Computed values

| compound | space group | functional | result |
|---|---|---|---|
| Sc$_3$Zr$_3$NiTe$_2$ (scandium zirconium nickel telluride) | P$\bar{6}$2m, #189 | r2SCAN | interband ε$_2$ at 0.5 eV 55; interband ε$_2$ at 0.75 eV 34; interband ε$_2$ at 1 eV 31; interband ε$_2$ at 1.25 eV 28; interband ε$_2$ at 1.5 eV 19; interband ε$_2$ at 2 eV 15 |
| BiCr$_2$TiO$_8$ (bismuth chromium titanium oxide) | Cmmm, #65 | r2SCAN+U | interband ε$_2$ at 0.5 eV 9.4; interband ε$_2$ at 0.75 eV 4.7; interband ε$_2$ at 1 eV 2.2; interband ε$_2$ at 1.25 eV 1.9; interband ε$_2$ at 1.5 eV 1.3; interband ε$_2$ at 2 eV 2.9 |
| intermetallic ZrTl | P4/mmm, #123 | r2SCAN | interband ε$_2$ at 3 eV 17; interband ε$_2$ at 5 eV 13 |
| Hf$_5$Ga$_3$B (hafnium gallium boride) | P6$_3$/mcm, #193 | r2SCAN | interband ε$_2$ at 0.5 eV 51; interband ε$_2$ at 0.75 eV 44; interband ε$_2$ at 1 eV 31; interband ε$_2$ at 1.25 eV 24; interband ε$_2$ at 1.5 eV 25; interband ε$_2$ at 2 eV 21 |
| intermetallic CaCu$_2$In$_3$ | P6/mmm, #191 | r2SCAN | interband ε$_2$ at 0.5 eV 18; interband ε$_2$ at 0.75 eV 19; interband ε$_2$ at 1 eV 41; interband ε$_2$ at 1.25 eV 51; interband ε$_2$ at 1.5 eV 28; interband ε$_2$ at 2 eV 18 |
| intermetallic RhBi$_3$ | Pnma, #62 | r2SCAN+rVV10 | interband ε$_2$ at 3 eV 20; interband ε$_2$ at 5 eV 6.8 |
| CaLa2Bi3 | Immm | r2SCAN+rVV10 | interband ε$_2$ at 3 eV 8.9; interband ε$_2$ at 5 eV 11 |
| intermetallic SrPd$_4$In$_6$ | P$\bar{6}$m2, #187 | r2SCAN | interband ε$_2$ at 0.5 eV 104; interband ε$_2$ at 0.75 eV 80; interband ε$_2$ at 1 eV 37; interband ε$_2$ at 1.25 eV 28; interband ε$_2$ at 1.5 eV 24; interband ε$_2$ at 2 eV 13 |
| intermetallic Sr$_4$Pd$_3$Ga | Pmm2, #25 | r2SCAN | interband ε$_2$ at 3 eV 7.4; interband ε$_2$ at 5 eV 2.8 |
| Ba$_2$Rh$_3$PtSb$_4$ (barium rhodium platinum antimonide) | P$\bar{4}$m2, #115 | r2SCAN | interband ε$_2$ at 3 eV 6.4; interband ε$_2$ at 5 eV 8.5 |
| Zr3Ir4 | R-3 | r2SCAN | interband ε$_2$ at 3 eV 19; interband ε$_2$ at 5 eV 14 |
| Y$_3$Mg$_3$RhCuAl | P$\bar{6}$, #174 | r2SCAN | interband ε$_2$ at 3 eV 9.1; interband ε$_2$ at 5 eV 6.7 |